Calculated properties

Mg31NbC48 [Cm] was studied in r²SCANh (remark: the magnetic order is undecided), where its net magnetic moment equals 0.0 μB per atom.
In27SbP26 [F-43m, No. 216] was studied in r²SCAN+rVV10, where its net magnetic moment equals 0.0 μB per atom.
Within r²SCAN+U, Sr16Co7GeTe8O48 [P-1, No. 2] (remark: the magnetic order is undecided) is found to have a net magnetic moment of 0.0 μB per atom.
Within r2SCAN, Zn2GeSiSb4 [I-4] is found to have a net magnetic moment of 0.0 μB per atom.
La16CoCu15Sb32 [I-42m] was studied in r²SCAN+rVV10 (remark: the magnetic order is undecided), where its net magnetic moment equals 0.0 μB per atom.
TaIrSi [Pnma, No. 62] was studied in r²SCAN+rVV10, where its net magnetic moment equals 0.0 μB per atom.
BiOsSb14Te24 [Cm, No. 8] was studied in r²SCAN+rVV10, where its net magnetic moment equals 0.0 μB per atom.
NiBe7Sn8As16 [I-4, No. 82] was studied in r2SCAN, where its net magnetic moment equals 0.0 μB per atom.
La4Se2Cl3 [P-3m1, No. 164] was studied in r²SCAN+rVV10, where its net magnetic moment equals 0.0 μB per atom.
Within HSE06, Li24TaNb7O32 [R3m] is found to have a net magnetic moment of 0.0 μB per atom.
Within r2SCAN, Ca2NdTaO6 [Pc, No. 7] (remark: 4f moments left out) is found to have a net magnetic moment of 0.0 μB per atom.
Mn2Ge [Pnma, No. 62] was studied in r2SCAN, where its net magnetic moment equals 0.0 μB per atom.
TlAgPbAs2S5 [P-1] was studied in r²SCAN+rVV10, where its net magnetic moment equals 0.0 μB per atom.
Within r²SCANh, NaBiSe2 [R-3m, No. 166] is found to have a net magnetic moment of 0.0 μB per atom.
Within r2SCAN, SrIr4In2Ge4 [I-42m, No. 121] is found to have a net magnetic moment of 0.0 μB per atom.
Ca7Ge3N2 [I4/mmm, No. 139] was studied in r2SCAN, where its net magnetic moment equals 0.0 μB per atom.
Ca4Mg3H14 [P-62m] was studied in r2SCAN, where its net magnetic moment equals 0.0 μB per atom.
K3I2Br [P-3m1, No. 164] was studied in r²SCAN+rVV10, where its net magnetic moment equals 0.0 μB per atom.
Within r²SCAN+rVV10, ordered GeSe0.2S0.8 [C2/m, No. 12] is found to have a net magnetic moment of 0.0 μB per atom.
Zr3WN6 [Iba2, No. 45] was studied in r²SCANh, where its net magnetic moment equals 0.0 μB per atom.
Within HSEsol, Cs16Hg7BeI8Br24 [Cm, No. 8] is found to have a net magnetic moment of 0.0 μB per atom.
Within B3LYP, ZnPo [F-43m] is found to have a net magnetic moment of 0.0 μB per atom.
SrRhBi [P21/c, No. 14] was studied in r2SCAN, where its net magnetic moment equals 0.0 μB per atom.
zircon-type HfSiO4 was studied in r2SCAN, where its net magnetic moment equals 0.0 μB per atom.